Task: estimate the r²SCAN result for hexagonal Sc2SbTe (11-20) (P63/mmc, no. 194) (slab thickness = 10.2 Å).
Answer: electronic density of states near the Fermi level (within about 0.2 eV) 0.562 states/eV per atom

Task: estimate the GGA-PBEsol result for tetragonal iron hemiboride (100) (I4/mcm, no. 140) (slab thickness = 5.0 Å).
Answer: electronic density of states near the Fermi level (within about 0.2 eV) 0.975 states/eV per atom, spin polarization near the Fermi level -38.25 % and largest on-site spin moment 2.411 μ_B

Task: estimate the r2SCAN+SOC result for tetragonal AlIr4 (I4/m, no. 87).
Answer: electronic density of states near the Fermi level (within about 0.2 eV) 0.734 states/eV per atom

Task: estimate the HSE result for monoclinic Zr3Hf2YN6 (100) (C2/m, no. 12) (slab thickness = 6.9 Å).
Answer: electronic density of states near the Fermi level (within about 0.2 eV) 0.204 states/eV per atom

Q: What does SOGGA give for a (0001)-oriented film of NiPd3 (thickness of about 9 Å, with substitution of the outermost Pd by Zn)?
A: The electronic density of states near the Fermi level (within about 0.2 eV) is 0.719 states/eV per atom.

Q: What does HSE give for the (10-10) surface of TiTaAl (P63/mmc) (7.9 Å film)?
A: The electronic density of states near the Fermi level (within about 0.2 eV) is 0.607 states/eV per atom.

Task: estimate the r²SCAN result for a (110)-oriented film of GaNi3Mn (thickness ≈ 8 Å, indices referred to the ordered cell).
Answer: electronic density of states near the Fermi level (within about 0.2 eV) 0.643 states/eV per atom, spin polarization near the Fermi level -35.72 % and largest on-site spin moment 4.004 μ_B

Q: What does r2SCAN+SOC give for cubic ordered Mg0.5Zn0.5Ag (110) (Fm-3m, no. 225) (slab thickness = 4.5 Å) (remark: doubtful)?
A: The electronic density of states near the Fermi level (within about 0.2 eV) is 0.470 states/eV per atom.